{"formula": "HfAlNbN3", "sg": "P-3m1", "case": "P-3m1 order with 33% unlike pairs", "xc": "HSE12s", "calculated band gap E_g [eV]": 0.00}
{"formula": "MnFeHfSi2", "sg": "I-4m2", "xc": "PET-OMat-S (machine-learned potential)", "volume per atom [A^3/atom]": 14.0}